DFT results

crystal & functional & magnetic moment per atom [μB per atom] \\
\hline
perovskite manganese titanate & r²SCAN+U & 0.00 \\